Computed values

Q: What does r2SCAN on HSE06 geometries give for the W_Hf–O_i pair in monoclinic hafnium(IV) oxide (space group P21/c, #14) (charge -1, spin 1/2, about C1 symmetry, nucleus: W with 8 O at 1.96 to 2.33 Å, part of the defect and with the most spin)?
A: The net spin within the atom's Voronoi cell is 0.753 electrons.

Task: estimate the hybrid DFT (HSE06) result for Au on Si's site next to In on Si's site in diamond cubic Si (space group Fd-3m) (charge 0, spin 1, about C3v symmetry, nucleus: In with 3 Si at 2.54 Å and 1 Au at 2.75 Å, part of the defect, 2.75 Å from the atom with the most spin) (remark: the ground state is unsure).
Answer: net spin within the atom's Voronoi cell 0.015 electrons, s contribution to the site's PAW-sphere spin magnetisation -0.004 electrons, PAW-sphere p spin population of the atom 0.017 electrons and d-projected spin magnetization within the atom's PAW sphere 0.018 electrons